| Formula | Symmetry | Case | Functional | Remark | Result | experimental value |
|---|---|---|---|---|---|---|
| β-boric oxide(310) surface | - | - | r2SCAN | - | surface energy γ 0.82 J/m2 | B2O3 (phase not stated): mean surface energy = 0.096 J/m² (solid) |
| La2ZnO4 | Pnma, #62 | - | HSE06 | - | total magnetic moment per atom 0.00 Bohr magnetons per atom | - |
| CsSnSbTe3 | P21/m, #11 | start: r²SCAN | GW (G₀W₀@r²SCAN) | - | calculated energy band gap 1.33 eV | - |
| Ti3Mo3B4 | Amm2, #38 | - | r2SCAN | - | V/N 11.3 Å^3/atom | - |
| HfNiSi | Pnma | (210) surface, no spin | r2SCAN | - | surface energy γ 2.18 J/m2 | - |
| baddeleyite-type niobium(V) oxynitride | - | - | r2SCAN | - | E_form -1.99 eV/atom | - |
| InSb2S4I | C2/m, #12 | - | r2SCAN | - | E_form -0.44 eV/atom | - |
| ErBiO3 | R3c | - | HSE06 | 4f moments left out | total magnetic moment per atom 0.00 Bohr magnetons per atom | - |
| AlGeTe | R-3m, #166 | - | r²SCAN+D4 | - | mass density 4.45 g cm⁻³; formation energy with respect to competing phases -36 meV atom⁻¹ | - |
| NiTiTeO6(110) surface | P42nm, #102 | - | r²SCAN+U | - | ionization energy 7.52 eV | - |
| Ir3Ge(101) surface | I4/mcm, #140 | - | r2SCAN | - | surface energy γ 2.11 J/m2 | - |
| Sr4Cu2O7 | C2/m | - | r²SCAN+U | - | site magnetic moment (max.) 0.34 Bohr magnetons; magnetisation μ_0M 0.00 T; absolute value of the spin polarization at E_F 0.00 %; FM stabilisation energy against the most favourable competing order -7 meV per magnetic atom | - |
| Zr2Ta2C3 | C2/m | (001) surface | r2SCAN | - | surface energy γ 2.46 J/m2 | - |
| Y16BiMo15O48 | P-1, #2 | - | r²SCAN+U | - | total magnetic moment per atom 0.04 Bohr magnetons per atom | - |
| AgZn2GaS4 | I-42m, #121 | start: HSE06 | G₀W₀@HSE06 | - | smallest direct quasiparticle gap from G0W0 on top of HSE06 3.24 eV; G0W0 offset of the lowest direct gap above the band gap (HSE06 starting point) 0.00 eV | - |
| BaPbO3 | Pnma | - | r²SCAN+rVV10 | - | mass density 7.58 g cm⁻³; formation energy with respect to competing phases 119 meV atom⁻¹; atomization energy per atom 4.65 eV/atom | BaPbO3 (perovskite type): density = 8.352 g/cm³ (X-ray cell volume) |